Computed values

crystal & symmetry & theory & volume [Å³ per atom] \\
\hline
monoclinic Nb2Ti4CN5 & C2/m & PBEsol & 9.8 \\